DFT results

When YScN2 (P4/mmm) is calculated with LAK, the hole effective mass (harmonic mean over directions) is 0.379 m_e.
We ran r2SCAN on wurtzite BP (-0.5% isotropic strain within the (0001) plane) and found that its hole effective mass (harmonic mean over directions) is 0.343 m_e, its E_strain is 0.968 meV per atom and its mean biaxial stress (tension positive) is -2.482 GPa.
We ran PBE on SrAl2HfO6 (P-3m1) (remark: doubtful) and found that its hole effective mass (harmonic mean over directions) is 1.481 m_e.
We ran PBEsol on CsSbO2 (C2/c) (remark: doubtful) and found that its hole effective mass (harmonic mean over directions) is 3.144 m_e.
We ran PBE+D3(BJ) on W4S3Se5 (P3m1) (+1% isotropic strain within the (0001) plane) and found that its hole effective mass (harmonic mean over directions) is 0.858 m_e, its E_strain is 2.871 meV per atom and its mean biaxial stress (tension positive) is 2.487 GPa.
When K2GeF6 (P-3m1) (-0.75% uniaxial strain along [0001]) is calculated with r2SCAN (remark: doubtful), the hole effective mass (harmonic mean over directions) is 6.330 m_e.
We ran LDA on pyrargyrite Ag3SbS3 (R3c) (+2.4% biaxial strain in the (0001) plane, other dimensions held) and found that its hole effective mass (harmonic mean over directions) is 0.449 m_e, its E_strain is 5.805 meV per atom and its mean biaxial stress (tension positive) is 1.794 GPa.
We ran PBE on MgCd2O3 (Imm2) (remark: doubtful) and found that its hole effective mass (harmonic mean over directions) is 0.416 m_e.